Computed values

* LaMg₈Ca₃ (R3m, no. 160), Cu_Mg defect (site 1 of 4), 1 in 32: r2SCAN electronic DOS in a window of about ±0.4 eV centered on the Fermi energy 0.673 states/eV per atom
* MnFe3PtNi3 (P4mm), (110) surface, 9.2 Å film: r2SCAN work function φ 4.6 eV